Computed values

According to TM, the (100) facet of tetragonal Ba2 F1 O3 Y1 in P4/nmm (4.3 Å thick layer) has an electron affinity of 1.3 eV.

At the optB88-vdW level, the (010) facet of monoclinic Br5 Sb1 Sr4 in C2/m (9.2 Å thick layer) shows an electron affinity of 3.2 eV.

At the r²SCAN+D3(BJ) level, a 2D sheet of monoclinic I1 Te1 V1 in P2₁/m (2-layer-thick film) shows an electron affinity of 4.6 eV.

According to DFT (r2SCAN), the (010) facet of monoclinic In2 Te3 Zr1 in C2/m (12.8 Å thick layer) has an electron affinity of 4.4 eV.

According to DFT (r2SCAN), the (112̄0) facet of trigonal Cu1 Sc1 Se2 in P3m1 (15.5 Å thick layer) has an electron affinity of 3.8 eV.

According to hybrid DFT (HSE06), the (001) facet of orthorhombic Sn1 Sr2 in Pnma (20.0 Å thick layer) has an electron affinity of 2.2 eV.

At the DFT (LDA) level, the (010) facet of monoclinic Cu2 Se1 Sn1 Te3 Zn1 in Cm (8.5 Å thick layer) shows an electron affinity of 3.9 eV.

At the hybrid DFT (HSE06) level, the (112̄0) facet of trigonal As2 Mg2 Sr1 in P3̄m1 (13.2 Å thick layer) shows an electron affinity of 2.7 eV.